monoclinic WReS2Te2 in Pm, No. 6 | PBE+D3(BJ) | density of electronic states g(E) within roughly 0.4 eV on either side of the Fermi level 0.204 states/eV per atom
WSnS4 in Imma, -3% biaxial strain in the (001) plane | r2SCAN | density of electronic states g(E) within roughly 0.4 eV on either side of the Fermi level 0.382 states/eV per atom
tetragonal Fe in I4/mmm, No. 139 | PBE | density of electronic states g(E) within roughly 0.4 eV on either side of the Fermi level 1.283 states/eV per atom | maximum local spin moment 1.588 μB [experiment: Fe (γ (fcc)): ordered moment 0.7 μB (for Fe, precipitates in fcc copper, 1.5-4.6 K, neutron diffraction)]
monoclinic Ti4Pt3NiSi8 in Pm, No. 6, uniaxially strained by -2% along [001] | r2SCAN | density of electronic states g(E) within roughly 0.4 eV on either side of the Fermi level 0.522 states/eV per atom
orthorhombic MnCu7Sb4 in Amm2, No. 38 | PBE | density of electronic states g(E) within roughly 0.4 eV on either side of the Fermi level 0.398 states/eV per atom | spin polarization near E_F -15.54 % | maximum local spin moment 3.157 μB
hexagonal Mo3ReS8 in P-6m2, No. 187 | r²SCAN+D3(BJ)-ATM | density of electronic states g(E) within roughly 0.4 eV on either side of the Fermi level 0.262 states/eV per atom
orthorhombic VCo2NiSi2 in Pmn21, No. 31, at 2 GPa | PBEsol | density of electronic states g(E) within roughly 0.4 eV on either side of the Fermi level 0.980 states/eV per atom
alpha-Ta5Si3 in I4/mcm, No. 140, ε_biax = +1% in the (110) plane, all other strains zero | PBEsol | density of electronic states g(E) within roughly 0.4 eV on either side of the Fermi level 0.373 states/eV per atom | strain energy per atom 4.874 meV/atom | ⟨σ_∥⟩ (tension positive) 5.110 GPa
orthorhombic TaWO4 in Pmmm, No. 47 | PBEsol | density of electronic states g(E) within roughly 0.4 eV on either side of the Fermi level 0.383 states/eV per atom
Pt2Pd2GeSi in Cm, +2.4% uniaxial strain along [010], other dimensions held | r2SCAN | density of electronic states g(E) within roughly 0.4 eV on either side of the Fermi level 0.347 states/eV per atom | strain energy per atom 6.845 meV/atom | uniaxial normal stress (compression negative) 5.406 GPa
rhombohedral Ti3Mo3Co7 in R3m, No. 160, -0.75% biaxial strain parallel to (11-20) | PBEsol | density of electronic states g(E) within roughly 0.4 eV on either side of the Fermi level 1.333 states/eV per atom | strain energy per atom 1.997 meV/atom | ⟨σ_∥⟩ (tension positive) -3.567 GPa
Hf3SnTe8 in P-3m1 | PBE+D3(BJ) | density of electronic states g(E) within roughly 0.4 eV on either side of the Fermi level 0.346 states/eV per atom
cubic Hf3NbO8 in Pm-3m, No. 221, at 4.5 GPa | WC (remark: doubtful: the average over energy may be far from the value at the Fermi level itself, and can even change the other way) | density of electronic states g(E) within roughly 0.4 eV on either side of the Fermi level 0.324 states/eV per atom
monoclinic PtNi6 in C2/m, No. 12, NSP calculation | PBE (remark: doubtful) | density of electronic states g(E) within roughly 0.4 eV on either side of the Fermi level 2.104 states/eV per atom
hexagonal CrFeNi2P2 in P-62m, No. 189, +3% biaxial strain parallel to (0001) | PBE | density of electronic states g(E) within roughly 0.4 eV on either side of the Fermi level 0.745 states/eV per atom | spin polarization near E_F -23.72 % | maximum local spin moment 2.466 μB | ⟨σ_∥⟩ (tension positive) 6.060 GPa
rhombohedral Co2Ni3Si10 in R-3m, No. 166, uniaxially strained by +0.5% along [0001] | LDA | density of electronic states g(E) within roughly 0.4 eV on either side of the Fermi level 0.182 states/eV per atom